DFT results

DFT (LDA) predicts that C4H5F2NO2 (space group No. 14) has a computed minimum direct band gap of 5.377 eV. r2SCAN+D3(BJ) predicts that LiH2I (space group No. 11) (+0.75% (001) biaxial strain) has a mean atomic volume of 19.1 Å^3/atom.